DFT results

Calculations on a La_{Ca}-H_{i} pair in fluorite calcium fluoride with HSE06 hybrid DFT (remark: the host may rearrange around La_Ca–H_i(-1); the host may rearrange around La_Ca–H_i(-2)) yield an E(-/2-) - E_VBM of 9.38 eV and an E_CBM - E(-/2-) of 0.07 eV. With r²SCAN with HSE06 band edges, we obtain for a Ca_{K} center in potassium metaphosphate in No. 14 (Wyck. 4e, frac. coords 0.23 0.08 0.88, defect's lowest-energy growth limit) an E_f(q = +1, E_F = E_VBM) of -3.28 eV, an E_f(q = 0, E_F = E_VBM) of 2.75 eV and an E_f(q = -1, E_F = E_VBM) of 7.36 eV.